With r²SCAN+rVV10, we obtain for the band of the C-H stretch of CH2 bonded to C and N (the 3rd highest in wavenumber of 4 such; one mode per cell) at the reacting site after the step Si-H* + Hf(NEt2)4 → Si-Hf(NEt2)3* + HNEt2 on Si(100)-(2×1), with one H on each dimer atom (1.2 nm² cell) (remark: not checked against measurements; the product may have lower forms) an IR intensity per cell with the field normal to the surface of 2.5 km/mol.
With r²SCAN+rVV10, we obtain for the band of the Si-O stretch of OH bonded to Si (the lower in wavenumber of 2 such; one mode per cell) at the reacting site after the step O-H* + SiMe2(NMe2)2 → O-SiMe(NMe2)2* + CH4 on alpha-cristobalite SiO2 (101) surface carrying 4.9 × 10¹⁴ single silanols/cm² (simulation cell of 1.6 nm²) (remark: not checked against measurements; the product may have lower forms) an IR intensity per cell with the field normal to the surface of 57 km/mol.